interstitial H in the GeO$_2$/Ge(001) interface region, on the a-GeO$_2$ side, 0.3 Å from interface 1, bonds: 1 O at charge +1, 1 Ge at charge -1 / HSE06 (remark: one site in one model; one charge is only metastable; includes a wider rearrangement of the stack; the H stays a proton, with its electrons on the stack's own atoms; not converged with the cell's size; this method missed its lab check) / E$_t$ − E$_v$ (0/-1), a-GeO$_2$ 3.46 eV / trap depth below the conduction band of amorphous GeO$_2$, 0/-1 transition 1.73 eV